{"formula": "BaIn2Sb", "sg": "P4mm", "case": "neutral missing antimony atom, 32-atom simulation cell, with respect to the elemental phases", "xc": "DFT (PBEsol)", "formation enthalpy [eV]": 1.6}
{"formula": "InGa2Al5As8", "sg": "Cm", "case": "boron atom occupying an aluminum lattice site (site 1 of 5), sublattice concentration 1/10", "xc": "PET-OMAD-S+D3(BJ) (machine-learned potential)", "substitution energy E_sub [eV]": 1.8}
{"formula": "Ti2ZnN MAX phase", "case": "palladium atom occupying a zinc lattice site, sublattice concentration 1/8", "xc": "DFT (PBEsol)", "DOS within ~0.4 eV of EF [states/eV per atom]": 0.587}
{"formula": "CuCr2Te4", "sg": "I41/amd", "case": "iron atom occupying a copper lattice site, sublattice concentration 1/4", "xc": "r2SCAN+rVV10", "remark": "doubtful: it includes the strain energy of another functional's geometry", "substitution energy E_sub [eV]": 0.7}
{"formula": "V3Mn2ReCo3Pt3", "sg": "P-1", "xc": "r2SCAN meta-GGA", "remark": "doubtful", "B0 [GPa]": 182}
{"formula": "Ga2AlN2P", "sg": "Imm2", "case": "(100) slab, 5.1-Å-thick slab", "xc": "r2SCAN+SOC", "remark": "doubtful: it includes the strain energy of another functional's geometry", "surface energy per unit area [J m-2]": 1.2}
{"formula": "GaBAs2", "sg": "I-42d", "case": "neutral missing arsenic atom, 64 atoms/cell", "xc": "r2SCAN meta-GGA", "maximum host-atom displacement [Å]": 0.517}
{"formula": "VCr", "sg": "Fd-3m", "xc": "DFT-LDA", "remark": "doubtful: it includes the strain energy of another functional's geometry", "E_f [eV/atom]": -0.1}
{"formula": "ordered Ta0.5Nb0.5C", "sg": "P-6m2", "case": "boron atom occupying a carbon lattice site (next to 3 Nb and 2 Ta), sublattice concentration 1/16", "xc": "DFT (PBEsol)", "remark": "doubtful", "substitution energy E_sub [eV]": 0.5}
{"formula": "MoSi2-type OsAl2", "xc": "HSE12", "calculated VBM–CBM gap [eV]": 1.3}
{"formula": "NiGe4", "sg": "P4/nbm", "xc": "PET-OMat-S (machine-learned potential)", "E_f [eV/atom]": 0.0}
{"formula": "TaNbMoP3", "sg": "Amm2", "case": "Hf substituting for Nb, 1 in 5", "xc": "r2SCAN+rVV10", "DOS within ~0.4 eV of EF [states/eV per atom]": 0.262}
{"formula": "ordered AgCl0.5Br0.5", "sg": "Fmm2", "case": "(010) slab, 17.7-Å-thick slab", "xc": "PBEsol+D3(BJ)", "calculated min. direct gap [eV]": 1.508}
{"formula": "Nb3Au2", "sg": "I4/mmm", "case": "molybdenum atom occupying a niobium lattice site (next to 2 Au and 12 Nb), sublattice concentration 1/15", "xc": "PET-OMat-S (machine-learned potential)", "substitution energy E_sub [eV]": 0.2}
{"formula": "MgCd3S2Se2", "sg": "R3m", "case": "(11-20) slab, 8.4-Å-thick slab", "xc": "r2SCAN+D3(BJ)-ATM", "EA [eV]": 4.0}
{"formula": "Ca2MgSbBi", "sg": "Cmc21", "case": "neutral missing antimony atom, 30 atoms/cell", "xc": "vdW-DF3-opt2", "calculated largest gap near EF [eV]": 0.712, "calculated HOMO-LUMO gap [eV]": 0.000}